DFT results

Compound; Symmetry; System; Functional; Remark; Result
InSnBr3; R3c, no. 161; Pb on the In site, 1 of 6 replaced; WC; -; "theoretical maximum gap around the Fermi energy 1.271 eV; theoretical E_LUMO − E_HOMO 0.000 eV"
Cr23C6; Fm-3m, no. 225; B on the C site, 1 of 6 replaced; HSE03; -; mean density of states in a window of roughly ±0.4 eV centred on EF 0.573 states/eV per atom
AgCu7; P2/m, no. 10; Li on the Cu site (site 5 of 5), 1 of 28 replaced; r2SCAN; -; mean density of states in a window of roughly ±0.4 eV centred on EF 0.279 states/eV per atom
Hf2Mn3Fe; R-3m, no. 166; -; r2SCAN; -; "spin polarisation near the Fermi level 24.94 %; maximum local spin moment 2.003 μ_B"
Sc2Zr2BiAs; I4mm, no. 107; neutral Zr antisite on the Sc site (9-fold site), 30-atom simulation cell, with respect to the elemental phases; HSE06; doubtful: it includes the strain energy of another functional's geometry; energy of formation 0.1 eV
Sc2BiSe; R3m; neutral Se vacancy, 28-atom cell; r2SCAN; -; mean density of states in a window of roughly ±0.4 eV centred on EF 0.599 states/eV per atom
CaCO3(001) surface; P-1, no. 2; 18.7 Å slab; PBEsol; -; electron affinity 1.5 eV
Tl3NbO4; Imm2, no. 44; Hg on the Tl site (3-fold site), 1 of 12 replaced; HSE06; -; "theoretical maximum gap around the Fermi energy 1.580 eV; theoretical E_LUMO − E_HOMO 1.329 eV; net spin magnetic moment per cell 1 μ_B; maximum local spin moment 0.195 μ_B"
Hf2Zr3Se7Te3; Cm; sheet, 1 layer; LDA; -; work function φ 5.2 eV
EuIrPt; Imma, no. 74; -; WC; -; "mean density of states in a window of roughly ±0.4 eV centred on EF 2.391 states/eV per atom; spin polarisation near the Fermi level 78.59 %; maximum local spin moment 6.590 μ_B"
IrRhCoCu; P3m1, no. 156; -; r2SCAN; -; average volume per atom 13 Å3/atom
BiTaO4; P-1; Cr substituting for Bi (site 1 of 2), 1 in 4; r2SCAN; -; ΔE_sub -1.3 eV